First-principles data

Calculations on S₃TeW₂ (P3m1) (-3.6% uniaxial deformation along [11̄00]) with DFT (LDA) yield an electron effective mass of 0.48 electron masses.
With DFT-r2SCAN, we obtain for Br₂O₁₁Te₆ (Cmcm) (shear strain of +4.5% between the [001] and [010] directions) an electron effective mass of 1.01 electron masses.
With DFT-PBEsol, we obtain for In6AlP5As2 (R3m) (-1.5% biaxial strain in the (0001) plane) an electron effective mass of 0.04 electron masses.
With DFT-r2SCAN, we obtain for a sheet of GaIn₃S₄ an electron effective mass of 0.28 electron masses.
Calculations on ditantalum pentoxide (Cm) (shear strain of +1.5% between the [001] and [010] directions) with LAK yield an electron effective mass of 2.62 electron masses.
Calculations on Br₂Cl₄CsRbSn (I4̄m2) (shear strain of +1.5% between the [100] and [001] directions) with DFT-PBE (remark: doubtful: the differences between the cells may be largely numerical noise or rounding) yield an electron effective mass of 0.54 electron masses.
With DFT-PBE, we obtain for elpasolite dipotassium sodium aluminum hexafluoride an electron effective mass of 0.54 electron masses.
With PBE+U, we obtain for K2TaSbO6 (Fm-3m) an electron effective mass of 0.34 electron masses.
With DFT-PBEsol, we obtain for strontium monoxide (P4/nmm) an electron effective mass of 0.37 electron masses. Experimentally, SrO (Fm-3m) has an electron mass of 0.77 m_e (polaron, Hall mobility).
Calculations on α-tungstia (P4/nmm) (+2.25% uniaxial deformation along [001]) with PW91 (remark: doubtful) yield an electron effective mass of 0.26 electron masses. Experimentally, unstrained WO3 (P21/c) has an electron mass of 0.9 m_e (298 K, approximate value).
Calculations on 2H-carborundum with GFN1-xTB (tight binding) yield an electron effective mass of 0.55 electron masses. Measurements on SiC (α, P63mc) find an electron mass of 0.6 m_e (averaged effective mass).
Calculations on CdPbTe₂ (P3m1) with GLLB-SC yield an electron effective mass of 0.35 electron masses.
Calculations on GeO₂Sn (P4mm) with DFT-PBE yield an electron effective mass of 0.27 electron masses.
Calculations on Ge3Si3N8 (P-6) (+1.6% biaxial strain in the (0001) plane, other dimensions held) with DFT-PBEsol yield an electron effective mass of 0.35 electron masses.
With DFT-PBE, we obtain for MgCd2ZnS4 (P3m1) an electron effective mass of 0.18 electron masses.
Calculations on O₁₃P₂Pb₄Sn₂ (Imm2) (in the unit cell of Pb₄Sn₂Sb₂O₁₃) with DFT-PBEsol yield an electron effective mass of 0.42 electron masses.